wurtzite GaSb in P63mc | DFT (r2SCAN) | longitudinal wave velocity of the polycrystalline aggregate 4.239 km/s | transverse acoustic velocity v$_T$ in polycrystalline form 2.494 km/s | Debye temperature from elastic wave velocities 268.4 K; vs measured: GaSb (F-43m): longitudinal speed of sound = 4.3 km/s, transverse speed of sound = 2.52 km/s, Debye temperature = 267 K